Computed values

With r2SCAN, we obtain for ordered Hf₀.₅Ti₀.₅IrAuGa [P4̄m2, No. 115] a density of 14.86 g/cm³, a mean distance to the nearest neighbour of 2.718 Å, a lattice constant a of 4.084 Å, a lattice constant c of 7.666 Å and a mean distance from the Au site to its 13 nearest neighbours of 2.890 Å. Calculations on BaZnTe2O7 [Ama2] (-2% biaxial strain in the (001) plane) with MACE-MPA-0 (machine-learned potential) yield an energy relative to the unstrained cell of 6.238 meV/atom and a mean in-plane stress, positive in tension of -3.448 GPa. With PET-OMat-S+D3(BJ) (machine-learned potential), we obtain for Li3SbS4 [I-42m] an energy of formation of -0.96 eV per atom. With PET-OMat-S+D3(BJ) (machine-learned potential), we obtain for Na2LiTaS4 [P-42m] (+1% uniaxial strain along [100]) a volume of 34.3 Å³ per atom. With HSE06, we obtain for Rh₂AgGe [P4/mmm, No. 123] a density of states within about 0.2 eV of the Fermi level of 0.398 states/eV per atom and a mean Fermi velocity of 3.814 10⁵ m/s. With PBEsol, we obtain for TiSi4C5 [I-4] an elastic constant C33 of 321.6 GPa, an elastic constant C44 of 149.8 GPa, a Poisson's ratio (Hill average) of 0.264, a longitudinal speed of sound in a polycrystal of 10.38 km/s, a transverse speed of sound in a polycrystal of 5.881 km/s and an elastic Debye temperature of 879.8 K. With PET-OMAD-S (machine-learned potential), we obtain for NaAlS₂ [R3̄m, No. 166] an elastic constant C44 of 32.55 GPa, a Poisson's ratio (Hill average) of 0.229, a longitudinal speed of sound in a polycrystal of 6.507 km/s, a transverse speed of sound in a polycrystal of 3.857 km/s and an elastic Debye temperature of 487.5 K. With r2SCAN, we obtain for Ba₂Cu₃S₅ [Cmmm, No. 65] an energy of formation of -1.06 eV per atom. With PET-OMAD-S (machine-learned potential), we obtain for TiNb2RuN4 [Pmm2] (remark: without LO-TO splitting) a top optical phonon of 721 cm⁻¹. Calculations on BaScP [P4/nmm, No. 129] with HSE06 yield a volume of 32.0 Å³ per atom. With PBEsol, we obtain for Zn₃CdHg₂Se₄Te₂ [Cm, No. 8] a highest zone-centre vibration of the computed cell of 201.4 cm⁻¹ and an energy of mixing from Cd2HgSe2Te and Zn2HgSe2Te in the P3m1 structure of 7.407 meV/atom. Calculations on Y6C3Se2S [C2/m] (at 4.5 GPa) with HSE06 yield a volume of 18.9 Å³ per atom.